Simulation summary

1. Pa2C2S (space group #164): DFT-r2SCAN heat of formation -1.05 eV per atom
2. Ni11P4 (space group #1): DFT-r2SCAN heat of formation -0.40 eV per atom
3. NaNbS2 (space group #194): r2SCAN+rVV10 heat of formation -1.45 eV per atom
4. ZrCl3 (space group #189): r2SCAN+D4 heat of formation -2.11 eV per atom; vs observed: ZrCl3 (ZrI3 type): formation enthalpy = -1.84 eV/atom
5. LiGa2Al (space group P4/mmm): DFT-PBEsol heat of formation -0.18 eV per atom
6. B5H9 (space group I4mm): r2SCAN+rVV10 heat of formation -0.04 eV per atom
7. LuPd2Au (space group #139): DFT-r2SCAN heat of formation -0.89 eV per atom
8. KMgAs (space group #129): DFT-HSE06 heat of formation -0.78 eV per atom
9. Mg2In2S5 (space group P-3m1): optB86b-vdW heat of formation -1.01 eV per atom
10. RbBrF (space group I4/mmm): r2SCAN+rVV10 heat of formation -1.98 eV per atom
11. Ac2ZnO4 (space group P4/nmm): DFT-r2SCAN heat of formation -3.02 eV per atom
12. HgZrO3 (space group #12): r2SCAN+D4 heat of formation -2.39 eV per atom